Calculations on Al4SbPS3 [P-6m2] (at 4 GPa) with PBE yield a calculated band gap of 0.00 eV.